DFT results

Cs3RhF6 (space group R-3) by TM (remark: doubtful: it includes the strain energy of another functional's geometry) => enthalpy of formation -2.46 eV atom⁻¹
magnesium boride (Mg2B3) (space group #12), on the lattice of Mg2C3 by rSCAN (remark: doubtful: a control may not isolate what it is meant to, or may not be quite as described) => density of states N(E) averaged over approximately E_F ± 0.2 eV 0.205 states/eV per atom
lanthanum silver selenide (LaAg5Se4) (space group #12), +1.6% biaxial strain in the (100) plane, other dimensions held by HSE06 hybrid DFT => calculated band gap 0.60 eV
rhodium lead arsenide (Rh2PbAs) (space group #26) by r2SCAN+SOC => density of states N(E) averaged over approximately E_F ± 0.2 eV 0.303 states/eV per atom
MnGeO3 (space group #63) by HSE06 hybrid DFT (remark: not the ground state) => calculated band gap 2.58 eV
barium lead aluminum sulfide (BaPbAl4S8) (space group #89), +3% biaxial strain in the (100) plane, other dimensions held by HSE06 hybrid DFT => average nearest-neighbor distance 2.405 angstrom, shortest center-to-vertex distance in the Al coordination polyhedron 2.261 angstrom, longest Al bond length in the first coordination shell 2.294 angstrom
Ir-Zn-Cu compound IrZn2Cu4 (space group #160) by HSE06 hybrid DFT => calculated band gap 0.00 eV
K7NaO4 (space group Imm2) by r2SCAN+rVV10 (remark: doubtful) => reciprocal of the direction-averaged inverse hole effective mass 4.791 m₀